DFT results

With r2SCAN molecular dynamics, we obtain for one impact of a neutral 50 eV Ar atom on pristine monoclinic HfO2(-111) (incident along the normal, aimed at a point 0.1 Å from the highest atom, which is O, on a line that passes 0.10 Å from O at the top and 1.82 Å from Hf 0.9 Å below the top, slab at 0 K, depths below the host's highest atom, negative above it) (remark: one trajectory, not a mean) a kinetic energy of the projectile (at 0.8 fs) of 50.00 eV, a kinetic energy of the projectile (at 5 fs) of 49.84 eV, a kinetic energy of the projectile (at 9.2 fs) of 48.04 eV, a kinetic energy of the projectile (at 13.6 fs) of 37.33 eV, a kinetic energy of the projectile (at 19.2 fs) of 17.44 eV and a kinetic energy of the projectile (at 20.4 fs) of 14.00 eV.

With r2SCAN molecular dynamics, we obtain for one impact of a neutral 35 eV Ar atom on clean Si(100)-p(2×2) with buckled dimers (incident along the normal, aimed at a point 0.1 Å from the highest Si atom, on a line that passes 0.10 Å from Si at the top and 1.82 Å from Si 1.4 Å below the top, slab at 0 K, depths below the host's highest atom, negative above it) (remark: one trajectory, not a mean) a kinetic energy of the projectile (at 81.6 fs) of 0.41 eV, a kinetic energy of the projectile (at 162.9 fs) of 0.40 eV, a kinetic energy of the projectile (at 240 fs) of 0.79 eV, a kinetic energy of the projectile (at 296.8 fs) of 1.11 eV and a kinetic energy of the projectile (at 350.8 fs) of 1.15 eV.

With r2SCAN molecular dynamics, we obtain for one impact of a neutral 6.8 eV Xe atom on bare Pt(111) surface (incident at 30° from the normal, on a line that passes 1.91 Å from Pt at the top and 0.58 Å from Pt at the top, slab at 0 K, depths below the host's highest atom, negative above it) (remark: one trajectory, not a mean) a kinetic energy of the projectile (at 1.3 fs) of 6.86 eV, a kinetic energy of the projectile (at 24 fs) of 6.91 eV, a kinetic energy of the projectile (at 44.4 fs) of 6.91 eV, a kinetic energy of the projectile (at 64.9 fs) of 6.59 eV, a kinetic energy of the projectile (at 86.6 fs) of 5.05 eV and a kinetic energy of the projectile (at 119.7 fs) of 1.50 eV.